Simulation summary

interstitial hydrogen near the interface of amorphous Al<sub>2</sub>O<sub>3</sub> on (-201) β-Ga<sub>2</sub>O<sub>3</sub>, 4.2 Å from interface 2 in a-Al<sub>2</sub>O<sub>3</sub>, bonded to 1 O for q = +1 and to 2 Al for q = -1 by HSE06 (remark: one site in one model) => net spin moment (charge state +1) 0.00 μB, length of the H atom's shortest bond, to O (charge state +1) 0.971 Å, intrinsic atomic orbital (IAO) charge of the H atom (charge state +1) 0.41 e
formation of Ta(HI)NI<sub>3</sub>* from Ta(NH)I<sub>4</sub>* on the N-terminated (10-11) facet of ε-phase TaN by RPBE//rev-vdW-DF2 (remark: this method puts whole depositions too far uphill) => reaction energy (each species adsorbed separately) 1.22 eV